According to MACE-MPA-0 (machine-learned potential), In3P2Sb (P3m1) has an elastic stiffness coefficient c44 of 17.66 GPa, a Poisson's ratio (Voigt–Reuss–Hill average) of 0.331, an empirical Vickers hardness estimate of 3.074 GPa, a polycrystalline P-wave velocity of 4.036 km/s, a polycrystalline shear wave velocity of 2.030 km/s and a Debye temperature from elastic constants of 219.1 K.
At the GGA-PBEsol level, H4Pb2CuO4Cl2 (P4mm) (+2% biaxial strain in the (001) plane) shows a cell parameter a of 5.939 angstrom, a c-axis lattice parameter of 5.384 angstrom, a volumetric mass density of 5.393 g/cm^3, a mean nearest-neighbour distance of 1.508 angstrom, a minimum first-shell distance around Cl of 2.273 angstrom and a maximum first-shell bond length around chlorine of 2.510 angstrom. Measurements on unstrained H4Pb2CuO4Cl2 (diaboleite, P4mm) find a = 5.869, c = 5.495 Å (X-ray powder diffraction) and a density of 5.42 g/cm³ (single crystal, microbalance).
At the LDA level, alpha-PbO shows an electron band mass of 0.29 m_0.
According to GGA-PBE, Zn3InGaO6 (R3m) (+3% uniaxial strain along [0001], other dimensions held) (remark: doubtful: the differences between the cells may be largely numerical noise or rounding) has a hole effective mass (harmonic mean over directions) of 0.849 m_0.
According to GGA-PBEsol, HfTi2MoN4 (P4/mmm) has a formation energy of -1.5 eV per atom.
At the PET-OMat-S (machine-learned potential) level, HfZr2NbO8 (P-4m2) shows a Voigt–Reuss–Hill shear modulus of 50.42 GPa, a polycrystalline Young's modulus (Hill) of 137.4 GPa, an elastic stiffness coefficient c11 of 344.9 GPa, an elastic stiffness coefficient c12 of 207.0 GPa, an elastic stiffness coefficient c13 of 54.45 GPa and an elastic stiffness coefficient c33 of 249.4 GPa.
According to GGA-PBEsol, GeSi3 (R3m) (+3% biaxial strain in the (0001) plane) has a strain energy of 22.30 meV/atom and an average of the two in-plane principal stresses (tension taken as positive) of 5.373 GPa.
According to GGA-PBEsol, Pb3SnTi2O9 (Pmm2) has a calculated minimum direct band gap of 1.999 eV.
At the LDA level, Zn2SSe (P3m1) (+0.75% biaxial strain in the (0001) plane) shows a volume of 20 Å^3/atom.
According to MACE-MPA-0 (machine-learned potential), FeRhNi2 (Pmm2) has a Voigt–Reuss–Hill shear modulus of 97.48 GPa, a polycrystalline Young's modulus (Hill) of 252.6 GPa, a Poisson's ratio (Voigt–Reuss–Hill average) of 0.296, a polycrystalline P-wave velocity of 5.976 km/s, a polycrystalline shear wave velocity of 3.219 km/s and a Debye temperature from elastic constants of 464.9 K.
At the LDA level, WPF (P-6m2) shows a lowest Γ-point phonon frequency excluding acoustic modes (imaginary reported as negative) of -322.9 cm⁻¹.
At the LDA level, CaCu2Si2 (I4/mmm) shows an electronic density of states near the Fermi level (within about 0.2 eV) of 0.303 states/eV per atom.